Computed values

S atom occupying a grain-boundary interstice in hcp Ru, asymmetric 70° boundary, (10 -6 -4 1)/(8 -6 -2 -9), position 69 in the MLIP stability order of 76 sites (most stable = 1), coverage of 0.99 solute atoms per nm²; LAK + Landauer transport (remark: the same calculation in r2SCAN missed its lab check on pure metals' clean boundaries); segregation-induced change in GB specific resistance 0.134 fΩ m²; area-specific resistance 0.899 fΩ m²; average reflection probability R for electrons incident from the (10 -6 -4 1) grain 56.0 %; average reflection probability R for electrons incident from the (8 -6 -2 -9) grain 61.3 %; area-normalized Landauer conductance 0.6527 ×10¹⁵ S/m²
amorphous InGaZnO4 surface with OH at an areal density of 6.9 nm⁻², surface Ga atom (bonded to 5 O; 2.7 Å below the adsorbate-free surface's top heavy atom) beside intact adsorbed AlCl3, coverage 0.86 × 10¹⁴ cm⁻²; HSE06 ΔSCF on r2SCAN+rVV10 geometries (remark: its lab check passed, but had no case like this; one small patch, and a learned potential made the glass; the surface is metastable, as it has a lower form; its calibration, in a metal, may not carry over; a bond of the surface opens); E_B(Ga 2p3/2) (adsorbate-free surface E_vac = 0, calibrated to one experimental line) 1122.44 eV
AlPd (P2_13, cubic), Pd vacancy; PBEsol + dilute-defect thermodynamics (remark: not checked against measurements); effective defect formation energy in the stoichiometric compound at low temperature 1.65 eV
β-Ga2O3 (C2/m, monoclinic), Ga-site As, most stable configuration of each charge state; HSE06 (remark: not checked against measurements); lowest eigenvalue of the elastic dipole tensor in charge state 0 (positive for lattice expansion) 7.9 eV; P_2 (q = 0), elastic dipole tensor eigenvalue with P_1 ≤ P_2 ≤ P_3 (positive for expansion) 10.5 eV; largest eigenvalue of the defect force-dipole tensor at charge 0 (positive when the defect expands the lattice) 12.3 eV
supported W6 cluster on SiO2(101) in the α-cristobalite phase (NH2 density 4.9 nm⁻²), lowest-energy geometry found, no chemical reaction with the support; r2SCAN+rVV10 (remark: this method missed its lab check; may include a change of the surface itself; rests on an intact structure that is metastable against reacting with the surface; the program warned about an electronic state; the surface is metastable, as it has a lower form); average adatom–adatom binding energy per atom of the cluster, isolated-adatom reference (positive = attractive) 3.87 eV; single-atom removal energy, referenced to an isolated adatom on the surface 5.12 eV; excess energy per atom relative to the bulk metal 3.55 eV; E_b = (E_slab + n E_atom − E_cluster/slab)/n 4.81 eV; ΔE of fission into supported clusters of size 4 and 2 6.35 eV; ΔE of fission into supported clusters of size 3 and 3 7.40 eV
polar orthorhombic (Pca21) HfO2, (101) film at -2% biaxial strain, single domain, axis 1 the long one and 3 along the polarization as counted from fluorite; r2SCAN+rVV10; frozen-ion piezoelectric constant e33 0.63 C/m2; internal-strain contribution to the piezoelectric constant e33 -2.29 C/m2; clamped-ion elastic stiffness constant c33 470 GPa
Zn_W in W(100) (site depth 4.6 Å); rev-vdW-DF2 (remark: this method missed its lab check on pure metals); E_sub (Zn replacing W, solid Zn and W as references) 1.43 eV
amorphous In-Ga-Zn-O (In:Ga:Zn = 2:1:2), O atom (bonded to 2 In and 1 Zn; 3.44 Å from the defect) at an O vacancy (charge +2; the missing O was bonded to 1 In and 3 Zn; nearest metals Zn at 1.8 Å, Zn at 2.7 Å, In at 3.1 Å, Zn at 3.5 Å and Ga at 3.6 Å); r2SCAN (remark: not checked against measurements; a learned potential made the glass; includes a lasting rearrangement of the glass; without the cell's charged background, about 0.2 eV higher per unit of positive charge; with the core hole its sign may differ); initial-state oxygen 1s core-electron binding energy minus its mean value in the film without defects -0.40 eV; initial-state O 1s core-level binding energy shift relative to the same atom in the defect-free structure -0.18 eV
Ce-doped t-ZrO2 (P42/nmc, 6.25% Ce on cation sites), ε_xx = ε_yy = -3% referred to the polar phase's (001) plane, this phase's own lowest-energy orientation, one SQS realization, Zr30Ce2O64; r2SCAN+rVV10 (remark: this method missed its lab check); energy relative to the polar orthorhombic Pca2_1 film -22.4 meV per formula unit
reaction Si(OH)3-OHf(OH)3 + OH⁻ (aqueous Si–O cleavage, Hf silicate cluster model), with 3 extra explicit water molecules and 1 M etchant, via an associative route; r2SCAN-D4/SMD//B3LYP-D4 (remark: this method missed its lab check; the metal has fewer neighbors than in many solids, so may react far more easily than its film; the metal may hold too few waters; forms with a further bridge, which can be much lower, were left out); effective activation Gibbs energy at 25 °C (maximum rise above the lowest preceding minimum, reactants included) 82.0 kJ/mol; log10(k_Eyring/s⁻¹) per bond at 25 °C with 1 mol/L etchant -1.6
gas-phase ion-pair process e⁻ + CH3CO → CO⁺ + CH3⁻ + e⁻, parent molecule: acetyl radical; ωB97M-V//ωB97X-D3(BJ) (remark: not checked against measurements); 0 K thermochemical limit for the reaction 14.62 eV
AlBr on Al-terminated γ-TiAl(110); r2SCAN+rVV10//rev-vdW-DF2 (remark: the same calculation in rev-vdW-DF2 missed its lab check on binding energies; the slab's lower magnetic state isn't used); ΔG_ads (harmonic approximation, 200 °C, 10 Pa) -1.66 eV; ΔG_ads (harmonic approximation, 300 °C, 10 Pa) -1.42 eV; ΔG_ads (harmonic approximation, 400 °C, 10 Pa) -1.19 eV